{"compound": "MnZrBr6", "space_group": "R-3, no. 148", "method": "r2SCAN+U+rVV10", "calculated minimum direct band gap [eV]": 2.60}
{"compound": "NiCr2Se4", "space_group": "C2/m, no. 12", "method": "r2SCAN+rVV10", "D_calc [g/cm³]": 6.15, "signed distance to the hull of all other phases (positive above) [meV/atom]": 0, "E_coh [eV/atom]": 4.01}
{"compound": "KSrTaO4", "space_group": "P3m1, no. 156", "method": "HSE06", "ΔEf [eV/atom]": -2.7}
{"compound": "LuB2C", "space_group": "Pbam", "method": "r²SCAN", "V/N [Å³ per atom]": 10}
{"compound": "KCrBr3", "space_group": "P21/c, no. 14", "method": "r²SCAN", "calculated electronic band gap [eV]": 1.3}
{"compound": "B2C", "space_group": "P4/mbm", "method": "HSE06", "net spin moment [μB/atom]": 0.0}
{"compound": "RuIrF8", "space_group": "C2, no. 5", "method": "r2SCAN+rVV10", "calculated minimum direct band gap [eV]": 0.17}
{"compound": "MgAsBr2", "space_group": "P-3m1, no. 164", "method": "r2SCAN+rVV10", "V/N [Å³ per atom]": 26}
{"compound": "CeNBr", "space_group": "P4/nmm, no. 129", "method": "r²SCAN", "net spin moment [μB/atom]": 0.0}
{"compound": "Zn2GeS4", "space_group": "I-42m, no. 121", "method": "HSE06", "calculated minimum direct band gap [eV]": 3.62}
{"compound": "hexagonal elpasolite Cs2NaAlF6", "space_group": "R-3m, no. 166", "method": "HSE06", "calculated minimum direct band gap [eV]": 9.23}
{"compound": "CoAlO3", "space_group": "P21/c, no. 14", "method": "r2SCAN+U", "bulk modulus [GPa]": 264}
{"compound": "half-Heusler ScNiSb", "space_group": "F-43m, no. 216", "method": "PBE", "D_calc [g/cm³]": 6.54, "signed distance to the hull of all other phases (positive above) [meV/atom]": -239, "E_coh [eV/atom]": 4.76}
{"compound": "Ta3Nb3Sn2", "space_group": "R-3, no. 148", "method": "PBE", "bulk modulus [GPa]": 171}
{"compound": "ZrMn2N", "space_group": "P4/mmm, no. 123", "method": "r2SCAN+rVV10", "ΔEf [eV/atom]": -1.0}
{"compound": "Na3GdBr6", "space_group": "R-3, no. 148", "method": "r2SCAN+rVV10", "calculated electronic band gap [eV]": 3.5}